Simulation summary

Q: What does r²SCAN give for orthorhombic Ti₃TaC₂Si₂ in Pmm2, orthorhombic?
A: The first-shell Si bond distance (max.) is 3.053 Å.